Computed values

When VBa₂O₄ [I4/mmm] (+3% (100) biaxial strain) is calculated with HSE03, the net moment is 0.14 μB per atom.
When Zn₂SO [Pm] is calculated with PBEsol+D3, the hole mass (harmonic mean over directions) is 0.457 m_e and the highest zone-centre vibration of the computed cell is 524.1 cm⁻¹.
We ran DFT-r2SCAN on AlIr [Pm] and found that its density of states within about 0.2 eV of the Fermi level is 0.373 states/eV per atom.
We ran WC on wurtzite SiC (+2.4% (112̄0) biaxial strain, out-of-plane dimension fixed) and found that its energy relative to the unstrained cell is 20.57 meV/atom and its mean in-plane stress, positive in tension is 12.40 GPa.
We ran DFT-PBEsol on Ru2IrCuAl2 [F222] and found that its density of states within about 0.2 eV of the Fermi level is 0.834 states/eV per atom, its Drude plasma energy (mean over directions) is 2.492 eV and its resistivity times mean free path, ρλ (mean over directions) is 20.19 10⁻¹⁶ Ω m².
We ran DFT-HSE06 on RbCuS [P63/mmc] and found that its calculated band gap is 1.52 eV.
We ran DFT-PBEsol on Cd₂Mg₂Se₃Te [Pm] and found that its bulk modulus is 46 GPa.
We ran PET-OMAD-S (machine-learned potential) on BeHgZnS3 [Imm2] (+1.5% biaxial strain in the (100) plane) and found that its energy relative to the unstrained cell is 3.600 meV/atom and its mean in-plane stress, positive in tension is 2.015 GPa.
We ran r²SCAN+D3(BJ) on Zn4S2SeTe [Pm] (+1.6% uniaxial strain along [100], other dimensions held) and found that its calculated band gap is 1.36 eV.
We ran r²SCAN+D4 on Ga₂AlPAs₂ [I4̄m2] and found that its energy of formation is -0.52 eV per atom.
We ran DFT-HSE06 on B₂PSb [R3m] and found that its calculated band gap is 0.96 eV.
When Cu₂Ni₃W [P4/mmm] (same cell size and shape as WNi₃Zn₂) is calculated with AM05, the density of states within about 0.2 eV of the Fermi level is 0.852 states/eV per atom.